Calculated properties

formula, symmetry, theory, remark, result
orthorhombic Ge1 O8 Pb1 Si2, #71, DFT (LDA), -, directionally averaged hole effective mass (harmonic mean) 1.367 mₑ
orthorhombic ordered Mg0.5Cd0.25Zn0.25Te, #38, DFT-r2SCAN, -, directionally averaged hole effective mass (harmonic mean) 0.395 mₑ
monoclinic ordered In0.5Al0.25Ga0.25S0.5Te0.25Se0.25, #6, TASK, -, directionally averaged hole effective mass (harmonic mean) 0.654 mₑ
cubic Rh1 Sc1 Zn4, #216, DFT-r2SCAN, -, directionally averaged hole effective mass (harmonic mean) 0.151 mₑ
CrCdInF6, P312, DFT-r2SCAN, doubtful: two programs disagree under PBEsol, directionally averaged hole effective mass (harmonic mean) 1.940 mₑ; largest on-site spin moment 2.561 Bohr magnetons
orthorhombic Ba2 Bi2 Cd1, #36, DFT-r2SCAN, -, directionally averaged hole effective mass (harmonic mean) 0.162 mₑ; maximum zone-centre vibrational frequency of the computational cell 114.1 cm-1
Be2CdZnTe4, I-4, mTASK, -, directionally averaged hole effective mass (harmonic mean) 0.300 mₑ
monoclinic As1 K1 S1 Se1, #9, DFT-PBEsol, -, directionally averaged hole effective mass (harmonic mean) 1.240 mₑ